DFT results

Q: What does r2SCAN give for a (110)-oriented film of HoPO₄ (approximately 10 Å thick, with S on the outermost O sites)?
A: The net magnetic moment is 0.67 μB per atom.

Q: What does LDA give for the Sc₂O(112̄0) surface (space group P3̄m1) (8.0 Å thick film) (remark: doubtful: it includes the strain energy of another functional's geometry)?
A: The surface energy is 1.63 J/m².

Q: What does r2SCAN give for a neutral O-site vacancy (VO) in Ti₅O (space group C2/c) (simulation box of 36 atoms)?
A: The mean outward shift of the defect site's first shell of neighbours is -0.014 Å and the largest shift of a host atom is 0.062 Å.

Task: estimate the HSE06 result for ordered Hg₀.₅Zn₀.₅Te (space group Pmn2₁).
Answer: lattice constant a 4.488 Å, lattice constant b 8.985 Å, lattice constant c 6.347 Å, density 6.762 g/cm³, mean distance to the nearest neighbour 2.702 Å and shortest distance between two atoms 2.657 Å

Q: What does r2SCAN+SOC give for the CuAu₃(100) surface (space group Pmmn) (11.6 Å thick film)?
A: The work function is 5.14 eV.

Task: estimate the r2SCAN result for the (10-11) surface of BaTa2O6 (space group P-31m) (10.7 Å film).
Answer: ionization potential 7.25 eV

Task: estimate the r2SCAN result for the FeMo₄Nb₅(110) surface (space group P4/mmm) (9.0 Å thick film).
Answer: spin polarisation near the Fermi level 4.33 % and largest spin moment on one atom 2.092 μB

Q: What does r2SCAN give for Sb incorporated on the Al sublattice (SbAl) in D03-ordered AlFe₃ (1/8 substitution) (remark: doubtful)?
A: The net spin moment of the cell is 58.84 μB.

Task: estimate the r2SCAN result for Ge₇S₂Se₃Te₂ (space group Cm).
Answer: lattice constant a 7.647 Å, lattice constant b 3.970 Å and lattice constant c 22.77 Å

Q: What does HSE06 give for the hcp Ru(101̄1) surface (space group P6₃/mmc) (10.2 Å thick film)?
A: The theoretical band gap is 0.00 eV.
When bulk Ru (hexagonal, P63/mmc) is measured, the band gap is 0 eV (a metal, no gap).

Q: What does PBEsol give for a neutral Ag-on-Zn antisite (next to 4 Ag and 8 Zn) in Ag4Zn3 (space group I4/mmm) (35-atom cell) (remark: doubtful)?
A: The density of states within about 0.4 eV of the Fermi level is 0.273 states/eV per atom.

Q: What does PBEsol give for the Ag₂Y₃Si₄(010) surface (space group C2/m) (4.2 Å thick film)?
A: The density of states within about 0.2 eV of the Fermi level is 0.645 states/eV per atom.